Computed values

Measurements on CuCrO2 (R-3m) find a band gap of 3.2 eV. We ran G₀W₀@r²SCAN on CuCrO2 in P63/mmc and found that its least direct gap within one spin by G0W0 from r2SCAN is 2.91 eV, its splitting of the conduction edge between the spins by G0W0 from r2SCAN is 0.00 eV, its band gap by G0W0 from r2SCAN is 2.77 eV and its splitting of the valence edge between the spins by G0W0 from r2SCAN is 0.00 eV.